Simulation summary

sapphire (Al2O3), O self-interstitial (O_i), spin state with total moment 1 μB for defect charge +1 and 0 μB for defect charge 0 by HISS (remark: such values missed their lab check) => emission FWHM at 0 K for electron capture in charge state +1 0.51 eV
P at the Σ3 (112)[1-10] coherent twin boundary in bcc Mo, sitting substitutionally on Mo positions, solute excess counted as 8.22 solute atoms per nm² by r²SCAN + Landauer transport (remark: this method missed its lab check on pure metals' clean boundaries; the solute changed the boundary's structure; may not be converged) => impurity-induced excess boundary resistance (resistance × area) 0.466 fΩ m², specific resistance 1.13 fΩ m², 1 − T̄ (T̄ = mean electron transmission probability) 57.4 %, area-normalised Landauer conductance, G/A 0.5098 ×10¹⁵ S/m²
breakdown of OCCHCO already adsorbed on cobalt (0001) into CHCO* and CO* by harmonic transition-state theory on rev-vdW-DF2 (remark: this method missed its lab check on barriers) => log10 of the forward rate constant in s⁻¹ at 200 °C 9.2, log10 of the forward rate constant in s⁻¹ at 300 °C 10.0, log10 of the forward rate constant in s⁻¹ at 400 °C 10.6, log10 of the reverse reaction rate per site in s⁻¹ at unit coverages and 300 °C 1.3
gaseous dmae⁺, singlet, rearranged, cation of: 2-dimethylaminoethoxyl radical by ωB97X-D3(BJ) => distance between the closest pair of carbon and hydrogen atoms 1.093 Å, distance between the closest pair of carbon and nitrogen atoms 1.273 Å, shortest C-C distance 1.524 Å, distance between the closest pair of carbon and oxygen atoms 1.413 Å
TiI4 adsorbed on the clean NiAl(110) surface, molecular adsorbate, areal density 1.08 nm⁻² by rev-vdW-DF2 (remark: at best metastable, as a reacted form is lower in r2SCAN+rVV10) => minimum Ti-Ni distance between adsorbate Ti and surface Ni 2.29 Å
Ga-Zn-O in the amorphous phase (Ga:Zn at. ratio 1:2), Zn atom (bonded to 4 O at 1.96 to 2.12 Å), pristine structure from quench run 1 by HSE06 on r²SCAN geometries (remark: such values missed their lab check; a learned potential made the glass) => ⁶⁷Zn quadrupolar coupling constant C_Q 5.2 MHz
Ruddlesden-Popper Sr2TiO4 with 2 La for Sr and 2 Sc for Ti in 4 formula units, lowest arrangement found, stress-free, space group Pc by DD-PBE0 on r²SCAN+rVV10 geometries (remark: not checked against measurements) => calculated bandgap 5.02 eV
surface reaction Si3H8_ads → SiH3SiHSiH3_ads + H_ads on NiSi(010) terminated by both Ni and Si atoms (axis convention b < a < c) by harmonic transition-state theory on RPBE//rev-vdW-DF2 (remark: the surface itself rearranges; a bond is so stretched that an adsorbate may be little more than its pieces; further bonds break past the saddle) => log10 of the reverse reaction rate per site in s⁻¹ at unit coverages and 300 °C 6.9
amorphous In-Ga-Zn oxide (In:Ga:Zn = 2:1:1), O atom (bonded to 3 In and 1 Zn; 3.12 Å from the defect) at an O vacancy holding one H (charge +1; as H on metal; the missing O was bonded to 3 In and 1 Zn; nearest metals Zn at 1.9 Å, In at 2.1 Å, In at 2.5 Å, In at 2.6 Å and Zn at 3.5 Å) by LAK on r²SCAN geometries (remark: such values missed their lab check; a learned potential made the glass) => ¹⁷O quadrupolar coupling constant C_Q 1.57 MHz
adsorbate-free Ru(0001) against non-crystalline Si3N4 with 4.3 NH2 and 4.3 NH per square nanometre, initial uptake of bis(ethylcyclopentadienyl)ruthenium after the inhibitor bis(dimethylamino)dimethylsilane (100 Pa; a layer with a one-molecule gap in each cell wherever it stays), precursor pressure of 10 Pa by transition-state theory on r²SCAN+rVV10 (no better than guessing on published processes) (remark: this method missed its lab check on sticking probabilities; first steps on ideal surfaces, not a film's selectivity; one patch of a glass that a learned potential made; the slab has a lower form; this approach missed its lab check on selectivity; uptake on Ru(0001) may be too high; uptake on Si3N4 is rough) => log10(R_Ru(0001)/R_Si3N4) for uptake at 150 °C 24.2, log10(R_Ru(0001)/R_Si3N4) for uptake at 250 °C 20.6, log10(R_Ru(0001)/R_Si3N4) for uptake at 350 °C 18.1
gaseous IrF(NH2), name: amidofluoroiridium by ωB97M-V//ωB97X-D3(BJ) (remark: not checked against measurements; a ground state's spin is unsure) => vertical IE 9.05 eV, adiabatic ionization energy 9.04 eV, electron affinity (adiabatic) 1.90 eV
dicobalt hexacarbonyl tert-butylacetylene adsorbed on a free monolayer of MoS2, molecular adsorbate, areal density 0.72 nm⁻² by r²SCAN+rVV10 (remark: not checked against measurements) => adsorption energy, defined as E(adsorbate/surface) − E(surface) − E(free adsorbate) -0.76 eV
gas-phase dissociation ZrH(NHMe)3⁻ → Zr(NHMe)3⁻ + H by ωB97M-V//ωB97X-D3(BJ) (remark: not checked against measurements; the ion is at best metastable) => ΔE of dissociation at 0 K 2.84 eV
4H-SiC in P63mc, no. 186, Co in an interstitial position (Co_i), net magnetization 2 μB (q = +1), 1 μB (q = 0), metastable geometry for q = 0 by r²SCAN (remark: one charge is never the lowest (negative U)) => offset ΔQ of the potential energy curve minima for charge states +1 and 0 6.07 amu^½ Å, maximum atomic displacement between charge states +1 and 0 0.75 Å
dissociation of SiF4* into SiF3* and F* on the Si-terminated (112) surface of tetragonal MoSi2 precovered with 14.5 F atoms/nm², supercell area of 1.24 nm² by RPBE//rev-vdW-DF2 (remark: the layer has a lower arrangement that the search missed; the surface itself rearranges; counts from the reactant's rearranged layer; the top may be too high, as its layer is in a higher form than the reactant's; may include a further rebuilding of the surface; only an estimate, as no saddle converged) => ETS − E(gas-phase reactant) 4.30 eV, TS energy shift, covered minus clean surface, gas-referenced 3.07 eV
zinc-blende AlP, As substituting for Al (As_Al), net charge +2 e by r²SCAN => distance of the arsenic atom from its nominal lattice position 0.00 Å